DFT results

## iridium cluster (6 atoms) on SiO₂ (α-cristobalite, (101) surface, 4.9 Si-CH₃ per nm²), lowest heaped or upright form
r2SCAN+rVV10 results
shortest Ir-Ir distance in the cluster: 2.30 Å
min. distance to a surface hydrogen atom: 1.87 Å
Bader net charge on the supported cluster (positive = electron-deficient): -0.03 e
total Hirshfeld spin moment of the cluster: 5.6 μB
adhesion energy of the cluster to the support, without cluster relaxation energy (positive = attractive): 1.31 eV

## interstitial nitrogen just below the silicon-terminated (101̄2) surface of TaSi₂, 1.0 N atoms/nm², most stable site up to 2.15 Å deep
RPBE on rescaled rev-vdW-DF2 geometries results
remark: the same calculation in rev-vdW-DF2 missed its lab check on pure metals
reaction energy ΔE for NH₃(g) → absorbed N + 3/2 H₂(g) (ΔE < 0 exothermic): 1.69 eV
ΔE vs. N(ads): 1.79 eV